Crystal  Case  Functional  Remark  Result
t-phase Hf0.5Zr0.5O2 (P42/nmc) with 6.25% Gd (cation-site basis) and 1.56% compensating O vacancies (O-site basis)  in-plane lattice fixed to the polar phase's (111) plane at 0% biaxial strain, most stable orientation of this phase, one Hf15Zr15Gd2O63 special quasirandom structure  r2SCAN+rVV10  this method missed its lab check; the tetragonal cell is distorted, and is tetragonal only on average  ⟨ε^S⟩, static relative permittivity 35.4; static εzz at fixed strain, z along the film normal and the fourfold axis at about 55° to z 37.3; minimum principal value of the static relative permittivity tensor at fixed strain 23.1; intermediate principal static κ at fixed strain 35.5; greatest principal value of the static relative permittivity tensor at zero strain change 47.7
Mg-substituted m-phase HfO2 (P21/c) with a Mg cation fraction of 3.12% and a compensating O-vacancy fraction of 1.56%  in-plane lattice fixed to the polar phase's (111) plane at -3% biaxial strain, most stable orientation of this phase, one Hf31MgO63 special quasirandom structure  PBEsol  not checked against measurements; the monoclinic phase is strongly distorted  ⟨ε^S⟩, static relative permittivity 20.1; out-of-plane static dielectric constant at constant strain, long axis about 55° and twofold axis about 55° off the film normal, the normal lying in its acute angle 19.9; mean electronic dielectric constant 4.89; minimum principal value of the static relative permittivity tensor at fixed strain 15.7; intermediate principal static κ at fixed strain 19.5; greatest principal value of the static relative permittivity tensor at zero strain change 25.2
C-doped m-Hf0.5Zr0.5O2 (P21/c), 12.5 cat% C  fully relaxed, single Hf14Zr14C4O64 SQS  LDA  -  ⟨ε^S⟩, static relative permittivity 15.6; minimum principal value of the static relative permittivity tensor at fixed strain 14.6; intermediate principal static κ at fixed strain 15.5; greatest principal value of the static relative permittivity tensor at zero strain change 16.7
t-phase HfO2 (space group P42/nmc) with 12.5 cation% Lu and 12.5 cation% Nb  fully relaxed, single Hf24Lu4Nb4O64 SQS  r2SCAN  the same calculation in r2SCAN+rVV10 missed its lab check; the tetragonal cell is distorted, and is tetragonal only on average  ⟨ε^S⟩, static relative permittivity 41.1; minimum principal value of the static relative permittivity tensor at fixed strain 20.5; intermediate principal static κ at fixed strain 48.3; greatest principal value of the static relative permittivity tensor at zero strain change 54.6